First-principles data

With r²SCAN0, we obtain for Cs₂Li₄Br₅Cl (I4̄2m) a calculated energy gap of 6.93 eV.
Experimentally, LiZnAs (F-43m) has a band gap of 1.5 eV (direct). Calculations on half-Heusler LiZnAs with GW (G0W0@PBE) yield a calculated energy gap of 1.45 eV.
Calculations on TiW intermetallic (P4/nmm) with HSE06 hybrid DFT yield a calculated energy gap of 0.00 eV.
With HSE06 hybrid DFT, we obtain for ordered Cd₀.₆Zn₀.₄Se₀.₄Te₀.₆ (R3m) ((0001) in-plane biaxial strain of +1.5%, no out-of-plane cell relaxation) a calculated energy gap of 1.18 eV.
With evGW0@r²SCAN, we obtain for the sodium aluminum hydride NaAlH₂ (Cmcm) a calculated energy gap of 1.95 eV.
With PBEsol+D3, we obtain for CaMgSe2 (P4/mmm) (-1% biaxial strain in the (100) plane) a calculated energy gap of 1.30 eV.
With HSE12s, we obtain for CaZn₂Bi₂ intermetallic (C2/m) a calculated energy gap of 0.00 eV.
Calculations on ordered Mg₀.₅Hg₀.₅SiP₂ (I4̄) with WC yield a calculated energy gap of 1.46 eV.